DFT results

Formula & Symmetry & System & Functional & Remark & m$_{e}$* [m_e] \\
\hline
SeS & P1 & at 6 GPa & HSE06+D3 & - & 0.77 \\
hexagonal ScAl$_{3}$C$_{3}$ & P6$_{3}$/mmc, no. 194 & - & HSE06 & - & 0.36 \\
C2H2N2O & Pnma & - & r²SCAN-L & doubtful & 4.94 \\
rhombohedral K$_{3}$TaSeTe$_{3}$ & R3m, no. 160 & - & r²SCAN & - & 1.00 \\
InAl7As8 & Pmm2 & - & TASK & doubtful & 0.33 \\
ZnCd4S3Se2 & R3m & - & r²SCAN & - & 0.13 \\
ε-In$_{2}$S$_{3}$ & - & +1.5% axial strain along [0001] at fixed cross-section & GLLB-SC & - & 0.11 \\
tetragonal Pb$_{3}$In$_{2}$O$_{6}$ & I4/mmm, no. 139 & - & PBEsol & - & 0.45 \\